cubic perovskite lead metastannate (Pm-3m, No. 221); revTPSS; electron effective mass 0.24 m₀
PZT 50/50 (P4/mmm, No. 123); PBE (remark: doubtful); electron effective mass 0.78 m₀
lanthanum niobate (P-4m2, No. 115); PBE (remark: doubtful); electron effective mass 0.69 m₀
AlGaN2 (P3m1, No. 156), uniaxial strain ∥ [1-100]: -0.5%; LDA; electron effective mass 0.25 m₀
monoclinic hafnium oxide; PBE; electron effective mass 1.44 m₀
TiRuTe (F-43m); PBE; electron effective mass 0.65 m₀
NaAuRe2O8 (I-4, No. 82); PBEsol+U; electron effective mass 0.71 m₀
Na4Zn4AsP3 (P-43m, No. 215); r2SCAN; electron effective mass 0.07 m₀
TiSi2O6 (C2), +2% uniaxial strain along [010], other dimensions held; PBEsol (remark: doubtful); electron effective mass 4.84 m₀
HfGeSi2O8 (I-4m2, No. 119); PBE; electron effective mass 0.38 m₀
BST50 (P4/mmm, No. 123); PBE; electron effective mass 0.58 m₀
Sr3ZrSn2O9 (Cmmm); SCAN; electron effective mass 0.33 m₀